{"compound": "MgCdSn2O6", "space_group": "Pm", "method": "AK13", "conduction-band effective mass [m0]": 0.39}
{"compound": "Zn4Te3Se", "space_group": "Amm2", "method": "DFT (LDA)", "conduction-band effective mass [m0]": 0.09}
{"compound": "Ca3PIBr2", "space_group": "P4/mmm", "method": "DFT-r2SCAN", "conduction-band effective mass [m0]": 0.38}
{"compound": "LaLu3S8", "space_group": "P1", "method": "vdW-DF2", "conduction-band effective mass [m0]": 0.57}
{"compound": "K2ThGeSeS3", "space_group": "Pm", "method": "DFT-r2SCAN", "conduction-band effective mass [m0]": 0.86}
{"compound": "ZrSi2C3", "space_group": "Imm2", "method": "DFT-PBEsol", "remark": "doubtful: the gap is so narrow that the bands may be inverted", "conduction-band effective mass [m0]": 0.32}
{"compound": "K2CaZrS4", "space_group": "P2/m", "method": "DFT-r2SCAN", "conduction-band effective mass [m0]": 0.66}
{"compound": "Al3B2P5", "space_group": "R3m", "method": "DFT-PBEsol", "conduction-band effective mass [m0]": 0.35}
{"compound": "HgCd6SeTe6", "space_group": "R3m", "method": "DFT-r2SCAN", "conduction-band effective mass [m0]": 0.06}
{"compound": "Cs2RbInF4", "space_group": "P2/m", "method": "vdW-DF2", "conduction-band effective mass [m0]": 0.63}
{"compound": "MgBiO3", "space_group": "R-3", "method": "DFT-PBEsol", "conduction-band effective mass [m0]": 0.68}
{"compound": "KIBr2", "space_group": "R-3m", "method": "DFT (LDA)", "conduction-band effective mass [m0]": 0.63}